r²SCAN gives a neutral Pt vacancy in BaPtZn3 in I4mm (25-atom cell) a DOS near E_F (about ±0.4 eV) of 0.504 states/eV per atom. r²SCAN predicts that neutral V_Pd in NiPdSnTi in F-43m (32-atom cell, from the pure elements) has a formation energy of 0.7 eV. r²SCAN gives Au substituting for Ag in Zr5AgSn3 in P63/mcm (1 in 4) a cell length a of 8.736 Å, a lattice constant c of 5.929 Å, a mean distance between the dopant and its 8 nearest neighbours of 2.887 Å and a volumetric strain based on volume per atom of 0.107 %. r²SCAN gives an O2Sn(001) slab in Pnma (11.3 Å film) a surface energy per unit area of 0.8 J m-2. PBEsol predicts that a (100)-oriented film of InNi2Sc2 (about 7 Å thick (on the ordered crystal's own axes)) has a work function of 3.4 eV. HISS predicts that Ag substituting for Rh in La2Rh3Ni in R-3m (1 in 12) has a DOS near E_F (about ±0.4 eV) of 0.475 states/eV per atom. HSE06 predicts that AgO3Te in P21/m has a computed largest energy gap near the Fermi level of 2.790 eV and a computed E_gap (HOMO-LUMO) of 2.790 eV. mBEEF predicts that In substituting for Ga in LaAuGa2 in R-3m (1 in 16) (remark: doubtful: it includes the strain energy of another functional's geometry) has a ΔE_sub of 0.5 eV. PBEsol gives the (110) surface of MgRhCuSn in F-43m (8.9 Å film) a work function of 4.1 eV. LDA predicts that In2MoO8Sn in Cmmm has a computed largest energy gap near the Fermi level of 0.697 eV and a computed E_gap (HOMO-LUMO) of 0.697 eV. OFR2 gives GeHgSe in P3m1 (remark: doubtful: it includes the strain energy of another functional's geometry) a ΔE_f of -0.1 eV atom⁻¹. TM gives a CoH6LiNa2(11-20) slab in P-3m1 (10.0 Å film) (remark: doubtful: it includes the strain energy of another functional's geometry) a surface energy per unit area of 0.5 J m-2. r2SCAN+rVV10 gives Sn_In in Au2HfIn in Fm-3m (1 in 8) a DOS near E_F (about ±0.4 eV) of 0.325 states/eV per atom. PBEsol predicts that Ca2Pb4S2Se3Te in Pmm2 has a m_h* (harmonic average over directions) of 0.135 m₀, a median ħω of optical transitions of 3.096 eV and a formation energy referenced to the Pmmm phases of Ca2Pb4Te3Se3 and Ca2Pb4Se3S3 of -0.391 meV per atom. r²SCAN predicts that neutral Zn_Bi in Bi2Sc6Zn in P-62m (27-atom cell) has an average outward relaxation of the first-neighbor shell around the defect of -0.086 Å and a largest displacement of a host atom of 0.119 Å. HISS predicts that Au substituting for Cu in Mg5CuO6 in C2/m (1 in 4) (remark: doubtful) has a computed largest energy gap near the Fermi level of 3.296 eV. HSEsol gives the (010) surface of TaV5C6 in C2/m (8.9 Å film) a DOS near E_F (about ±0.2 eV) of 0.293 states/eV per atom. r²SCAN gives neutral Co_Pd (next to 4 Fe, 6 Ni and 2 Pd) in CoFe3Ni6Pd2 in Pm (24-atom cell) an average outward relaxation of the first-neighbor shell around the defect of -0.047 Å and a largest displacement of a host atom of 0.087 Å. vdW-DF2 gives an AgGa2La8(010) slab in C2/m (7.7 Å film) a DOS near E_F (about ±0.2 eV) of 1.324 states/eV per atom. HSE06 predicts that Ga_Si in AlCo2Si2 in P-3m1 (1 in 18) has a DOS near E_F (about ±0.4 eV) of 0.259 states/eV per atom. r²SCAN predicts that Cr_Pt (site 2 of 2) in FePt3 in P4/mmm (1 in 24) has a maximum site-projected spin moment of 3.611 Bohr magnetons. HSE06 predicts that As_Si in IrSiTa in F-43m (1 in 16) (remark: doubtful) has a total spin magnetic moment of the cell of 0.250 Bohr magnetons and a maximum site-projected spin moment of 0.020 Bohr magnetons. r2SCAN+SOC gives a neutral Cu vacancy (next to 8 Cu and 4 Pd) in RhPdCu6 in P4/mmm (32-atom cell, from the pure elements) (remark: doubtful: it includes the strain energy of another functional's geometry) a formation energy of 1.2 eV. r²SCAN predicts that Fr2MgS2 in Ibam has a cell length a of 7.556 Å, a cell parameter along the b axis of 14.22 Å and a lattice constant c of 6.581 Å.